At the DFT-r2SCAN level, Zn4P6ON12 (space group I-43m) (remark: signs depend on the cell's orientation) shows an ionic contribution to the Pockels coefficient r41 of -0.38 pm/V. At the DFT-r2SCAN level, SrAu2F8 (space group I422) (remark: signs depend on the cell's orientation) shows an ionic contribution to the Pockels coefficient r41 of -0.62 pm/V. At the DFT-r2SCAN level, strontium bismuth oxide (Sr6Bi2O11) (space group P1) (remark: signs depend on the cell's orientation) shows an ionic contribution to the Pockels coefficient r31 of 0.67 pm/V, an ionic contribution to the Pockels coefficient r43 of 0.38 pm/V, an ionic contribution to the Pockels coefficient r32 of 0.32 pm/V, an ionic contribution to the Pockels coefficient r41 of -0.48 pm/V, an ionic contribution to the Pockels coefficient r63 of -0.25 pm/V and an ionic contribution to the Pockels coefficient r22 of -0.32 pm/V. According to DFT-r2SCAN, lead tellurite (PbTeO3) (space group P41) (remark: signs depend on the cell's orientation) has an ionic contribution to the Pockels coefficient r33 of -4.47 pm/V, an ionic contribution to the Pockels coefficient r13 of -1.44 pm/V, an ionic contribution to the Pockels coefficient r51 of -0.08 pm/V and an ionic contribution to the Pockels coefficient r41 of 0.06 pm/V. According to DFT-r2SCAN, Ca8N4Se (space group F-43m) (remark: signs depend on the cell's orientation) has an ionic contribution to the Pockels coefficient r41 of 0.84 pm/V. At the r2SCAN and r2SCAN+rVV10 level, Mg2Sn2As3P (space group C2) (remark: signs depend on the cell's orientation) shows an ionic contribution to the Pockels coefficient r61 of 0.74 pm/V, an ionic contribution to the Pockels coefficient r43 of -0.56 pm/V, an ionic contribution to the Pockels coefficient r12 of 0.72 pm/V, an ionic contribution to the Pockels coefficient r32 of -0.57 pm/V, an ionic contribution to the Pockels coefficient r41 of -0.44 pm/V and an ionic contribution to the Pockels coefficient r63 of -0.32 pm/V. At the DFT-r2SCAN level, CuBSeS (space group I212121) (remark: signs depend on the cell's orientation) shows an ionic contribution to the Pockels coefficient r41 of 0.34 pm/V, an ionic contribution to the Pockels coefficient r52 of -0.08 pm/V and an ionic contribution to the Pockels coefficient r63 of -0.21 pm/V. According to DFT-r2SCAN, Mg4B6O13 (space group I-43m) (remark: signs depend on the cell's orientation) has an ionic contribution to the Pockels coefficient r41 of 0.19 pm/V.